Simulation summary

At the r2SCAN level, HgCdSTe [P3m1, no. 156] shows a formation energy of -0.4 eV per atom.
At the HSE06 level, BaBi2O6 [P-31m] shows a computed E$_{g}$ of 2.8 eV. In the lab, it shows an optical gap of 1.93 eV (diffuse reflectance).
At the HSE06+D3 level, BaAt2 [P-3m1] shows a computed E$_{g}$ of 3.9 eV.
At the r²SCAN-L level, W2NiPt [Pmmm] shows a formation energy of 0.0 eV per atom.
According to PET-OMat-S (machine-learned potential), Pu2O3 [P-3m1] has a Hill shear modulus of 40.24 GPa, an isotropic Young's modulus in the Voigt–Reuss–Hill (VRH) scheme of 109.4 GPa, a stiffness matrix element C11 of 199.4 GPa, a stiffness matrix element C12 of 114.0 GPa, a stiffness matrix element C13 of 97.92 GPa and a stiffness matrix element C33 of 158.3 GPa.
According to r2SCAN, β-MoSi2 [P6222] (+3% uniaxial strain along [0001], other dimensions held) has an elastic strain energy of 15.02 meV/atom and a stress along the uniaxial loading direction (positive for tension) of 11.69 GPa.
According to HISS, Ni$_{4}$Co [I4/m, no. 87] (sheared by +3% between the [110] and [001] axes) has a magnetic moment of 1.0 μ_B/atom.
According to PBEsol, Al$_{3}$RhMg$_{2}$ [R-3m, no. 166] (at 15 GPa) has an atomic volume of 15 Å^3/atom.
At the PBEsol level, Be$_{5}$Cd$_{3}$Te$_{8}$ [R3m, no. 160] shows a formation energy of -0.3 eV per atom.
At the r2SCAN level, Cs2K2HgSb2 [R-3m] shows a stiffness matrix element C13 of 6.87 GPa, a stiffness matrix element C33 of 30.73 GPa, a stiffness matrix element C44 of 1.34 GPa, a Poisson's ratio ν$_{H}$ in the Hill approximation of 0.357, a polycrystalline longitudinal elastic wave velocity v$_{l}$ of 2.116 km/s and a polycrystalline shear wave velocity of 0.997 km/s.
According to PBEsol, Ga4SbSe3 [I4/mmm] has a stiffness matrix element C33 of 126.7 GPa, a stiffness matrix element C44 of 26.71 GPa, a Poisson's ratio ν$_{H}$ in the Hill approximation of 0.301, a polycrystalline longitudinal elastic wave velocity v$_{l}$ of 4.176 km/s, a polycrystalline shear wave velocity of 2.230 km/s and a Debye temperature from elastic constants of 269.6 K.
At the PBEsol+SOC level, W$_{3}$VSe$_{5}$Te$_{3}$ [P3m1, no. 156] shows a density of states N(E) averaged over approximately E$_{F}$ ± 0.4 eV of 0.540 states/eV per atom, a largest atomic spin magnetic moment of 0.841 Bohr magnetons and a largest orbital moment magnitude on any atom of 0.008 Bohr magnetons.
At the HSE06 level, CN [Pnnm, no. 58] (at 4 GPa) shows a distance from N to its farthest first-shell neighbor of 1.463 Å and a volume change of -1.070 %.
According to MACE-MPA-0 (machine-learned potential), ScIrCoB2 [I-4m2] has an atomic volume of 11 Å^3/atom.
At the rev-vdW-DF2 level, Pt$_{2}$Hf$_{2}$S$_{3}$Se$_{5}$ [P3m1, no. 156] ([1-100] axis strained uniaxially by -2%) shows an atomic volume of 22 Å^3/atom.
At the PBEsol level, AlRhIrMg [F-43m, no. 216] ((001) biaxial strain, ε = +2%) shows an atomic volume of 14 Å^3/atom.